Calculated properties

Task: estimate the revPBE result for Na2ZnSiO4 in Pc (+1.2% biaxial strain in the (001) plane).
Answer: average electron effective mass 0.43 m₀